rev-vdW-DF2 gives (CH3)3CN-precovered Mo(110) (2.9 (CH3)3CN per nm²) with adsorbed CH3CHI (simulation cell of 1.75 nm² in the surface plane) a d_min(I–Mo), adsorbate I to surface Mo of 2.81 Å, a longest C-H bond length in the adsorbate of 1.11 Å, an adsorbate C–C bond length of 1.50 Å and a d(C–I) in the adsorbate of 2.29 Å.